Simulation summary

Compound & Case & Method & Remark & z$_{max}$(molecules) − z$_{max}$(uncoated surface), excluding H atoms [angstrom] \\
\hline
adsorbate-free Al(111) surface & ordered monolayer of the carboxylic acid C13H23F3O2 (R-COOH → RCOO* + ½ H2, R = 12,12,12-trifluorododecyl), Γ = 4.84 molecules nm⁻², 1/cell & rev-vdW-DF2 & this kind of calculation missed its lab check & 16.7 \\
uncoated RuO$_2$(110) substrate & ordered monolayer of C6H6O (R-OH → RO* + H*, R = phenyl, H* on a surface anion), Γ = 2.55 molecules nm⁻², 1/cell & rev-vdW-DF2 & this kind of calculation missed its lab check; r2SCAN+rVV10's magnetism here may be an artefact; without spin, though the layer may be magnetic & 2.8 \\